Calculated properties

Task: estimate the r2SCAN+rVV10 with HSE06 band edges result for the rhombohedral CdCl2(0001)/hexagonal BN(0001) interface.
Answer: valence band offset Ev(CdCl2) − Ev(BN) -2.07 eV and conduction band offset Ec(CdCl2) − Ec(BN) -2.73 eV

Task: estimate the r2SCAN+rVV10 result for I4/mmm VNi3(112) on P-3m1 HfS2(0001).
Answer: minimum atom–atom distance between film and substrate 2.14 Å and interface dipole barrier 0.0787 eV

Q: What does r2SCAN+rVV10 with HSE06 band edges give for the CsCl-type PrHg(100)/γ-Bi2MoO6(100) interface (remark: this method failed a lab check: a barrier's change between two metals on one substrate; 4f levels left out)?
A: The electron Schottky barrier is 0.151 eV and the hole Schottky barrier is 2.89 eV.

Task: estimate the r2SCAN+rVV10 result for TiAl(101)/rutile-structured MgF2(100).
Answer: interfacial distance 1.97 Å

When Zn2SiO4 (willemite, R-3) is measured, the band gap is 5.4 eV.
Task: estimate the hybrid DFT (HSE06) result for zinc silicate-IV.
Answer: computed direct gap Eg^dir 4.65 eV

Q: What does r2SCAN+rVV10 with HSE06 band edges give for P63/mmc C(0001) on Fm-3m CsH(100) (remark: this method failed a lab check: a barrier's change between two metals on one substrate)?
A: The electron Schottky barrier is 2.77 eV and the hole Schottky barrier is 0.455 eV.

Q: What does r2SCAN+rVV10 with HSE06 band edges give for the rhombohedral RbLaO2(0001)/tetragonal HfO2(101) interface?
A: The valence band offset Ev(RbLaO2) − Ev(HfO2) is 5.20 eV and the conduction band offset Ec(RbLaO2) − Ec(HfO2) is 3.64 eV.

Q: What does r2SCAN+rVV10 give for the tetragonal Mn2Au(001)/PbFCl-type BaHBr(001) interface (remark: this method failed a lab check: work of separation)?
A: The ideal work of separation is 0.526 J/m².

Q: What does r2SCAN+rVV10 give for the cubic LaZn(111)/α-ThSiO4(110) interface?
A: The minimum atom–atom distance between film and substrate is 2.34 Å and the interface dipole barrier is 0.0488 eV.

Task: estimate the r2SCAN+rVV10 result for Fm-3m Al(110) on Pnma BaH2(001), fit 3.
Answer: minimum atom–atom distance between film and substrate 1.74 Å and interface dipole barrier 2.72 eV

Q: What does r2SCAN+rVV10 with HSE06 band edges give for I-42d MgSiAs2(100) on P63cm GdInO3(11-20) (remark: 4f levels left out)?
A: The valence band offset Ev(MgSiAs2) − Ev(GdInO3) is 2.50 eV and the conduction band offset Ec(MgSiAs2) − Ec(GdInO3) is 0.714 eV.

Q: What does DD-r2SCANH with spin-orbit coupling give for CuAl3P2Se2 (P-4m2, tetragonal)?
A: The computed bandgap is 2.0 eV.

Q: What does r2SCAN+rVV10 give for the WC-type MoP(10-11)/cubic HfO2(111) interface (remark: this method failed a lab check: work of separation)?
A: The ideal work of separation is 1.40 J/m².

Task: estimate the r2SCAN+rVV10 with HSE06 band edges result for the monoclinic SrGa4O7(100)/orthorhombic BeSiN2(100) interface.
Answer: valence band offset Ev(SrGa4O7) − Ev(BeSiN2) 0.709 eV and conduction band offset Ec(SrGa4O7) − Ec(BeSiN2) -1.42 eV

Task: estimate the r2SCAN+rVV10 with HSE06 band edges result for monolayer GaS on Ti2CCl2 (remark: this method failed a lab check: a barrier's change between two contacts, against spectra).
Answer: electron Schottky barrier 1.04 eV and hole Schottky barrier 2.23 eV

Q: What does r2SCAN+rVV10 with HSE06 band edges give for the cubic Fe4N(110)/cubic CdTe(110) interface (remark: this method failed a lab check: a barrier's change between two metals on one substrate)?
A: The electron Schottky barrier is 0.163 eV and the hole Schottky barrier is 1.13 eV.